We ran PBEsol on the (100) surface of CaRuGa2 [Pnma] (11.0 Å film) and found that its surface energy γ is 1.41 J/m2.